First-principles data

Within HSE06 hybrid DFT, ZnVF7 (Imma, no. 74) is found to have a calculated E_g of 3.44 eV.